DFT-PBEsol predicts that GeSi2N4 (#6) (-0.8% strain applied along the [100] axis) has a volume of 11.0 Å³/atom.
PET-OMAD-S (machine-learned potential) predicts that GeSb2Se4 (#119) (at p = 1 GPa) has a volume of 24.8 Å³/atom.
DFT (r2SCAN) gives IrCu6Al (#166) ((0001) plane strained biaxially by -2%) a volume of 11.9 Å³/atom.
SevenNet-0 (machine-learned potential) gives CaMgGe (F-43m) a volume of 26.2 Å³/atom.
PET-OMat-S (machine-learned potential) gives Be12Ni (#139) a volume of 8.2 Å³/atom.
PET-MAD-S 1.6 (machine-learned potential) gives Nb3WO8 (#10) ((001) plane strained biaxially by -2%) a volume of 11.4 Å³/atom.
DFT-PBEsol gives B2 AlPd a volume of 14.1 Å³/atom.
DFT (r2SCAN) predicts that IrPdSi2 (#25) has a volume of 13.9 Å³/atom.
MACE-MPA-0+D3(BJ) (machine-learned potential) gives Sr3CaNb2O9 (#164) a volume of 14.4 Å³/atom.
DFT (LDA) predicts that TaNiSi (F-43m) has a volume of 14.5 Å³/atom.
MACE-MPA-0 (machine-learned potential) predicts that InGaAl2O6 (#8) (+1% strain applied along the [100] axis) has a volume of 11.6 Å³/atom.
DFT-PBEsol predicts that W3Ti (R-3m) has a volume of 15.6 Å³/atom.
PBE+D3(BJ) predicts that AuSbS2 (#99) has a volume of 21.5 Å³/atom.
DFT-PBEsol gives InAl4P5 (#160) (-0.5% strain applied along the [0001] axis) a volume of 21.3 Å³/atom.
DFT (LDA) predicts that CuInSi (#107) has a volume of 16.4 Å³/atom.
PET-OMat-S (machine-learned potential) gives SnSi3 (P21/m) a volume of 23.7 Å³/atom.